DFT (r2SCAN) run on Ca₃MoN₄ in Pmn2₁, #31 finished: net magnetization = 0.0 μB/atom
hybrid DFT (HSE06) run on Y₂GaSe in Cmcm, #63, temperature: 300, grain: 1 (remark: without scattering by electrons; metallic, and in good metals electrons carry most of the heat; the lattice part leaves out scattering by electrons, so may be too high) finished: largest eigenvalue of the κl tensor at 300 K (HSE06 + BTE) = 14.03 W m-1 K-1, average lattice thermal conductivity without isotope scattering at 300 K from the Boltzmann transport equation using HSE06 = 11.35 W m-1 K-1, κ_lat (a axis, 300 K, HSE06 BTE) = 12.92 W m-1 K-1, HSE06 phonon thermal conductivity in the b direction at 300 K from Boltzmann transport theory = 6.15 W m-1 K-1, HSE06 κph(300 K) along the crystallographic c axis from the Peierls–Boltzmann equation = 14.03 W m-1 K-1
DFT-PBEsol run on NiPdSi₂ in P2₁/m, #11 finished: electron-phonon resistivity at 300 K along the direction of highest conductivity = 14.07 μΩ cm, ρ_max/ρ_min over crystal directions = 1.12, ρph(77 K) from Ziman's resistivity formula = 2.04 μΩ cm, phonon-limited temperature coefficient of resistivity α (300 K) = 0.377 % per K, electron momentum relaxation time at 300 K (Drude model) = 12.7 fs, plasma frequency (PBEsol) = 5.12 eV
derived from AMSET without the carriers' screening of phonons (r2SCAN's bands fitted to HSE06's, with spin-orbit coupling), and from the phonons' Boltzmann equation (r2SCAN) run on chalcopyrite copper gallium telluride, temperature: 600, bands: hse06, carriers: holes, doping: 19 finished: p-type zT_max at 600 K with κ_lat extrapolated from 300 K = 0.269